DFT results

Formula & Space group & System & Theory & Remark & Result \\
\hline
Cd2Sn2PSb3 & C2 & - & WC & doubtful: it includes the strain energy of another functional's geometry & formation energy per atom 0.00 eV per atom \\
HfRu5Si4 & P4/mmm & - & hybrid DFT (HSE06) & - & near-Fermi-level density of states (DOS, window half-width ≈ 0.2 eV) 0.221 states/eV per atom \\
Li6TaBiO8 (lithium tantalum bismuth oxide) & Fmm2 & -3% [010] uniaxial strain & hybrid DFT (HSE06) & - & effective mass of electrons 1.09 m_0 \\
HfGeSi2O8 & P3 & - & DFT (r2SCAN) & - & effective mass of electrons 0.61 m_0 \\